{"compound": "Mo(CH2CHCCH2) adsorbed on Mo(110)", "method": "rev-vdW-DF2", "remark": "a bond is so stretched that an adsorbate may be little more than its pieces; some starts fell apart, so it may be short-lived", "nearest-neighbor distance from adsorbate Mo to surface Mo [Å]": 2.41, "shortest C-Mo distance (adsorbate C, surface Mo) [Å]": 2.16, "shortest H-Mo distance (adsorbate H, surface Mo) [Å]": 2.04, "longest carbon-carbon bond length in the adsorbate [Å]": 1.49, "intra-adsorbate C–H bond length [Å]": 1.16}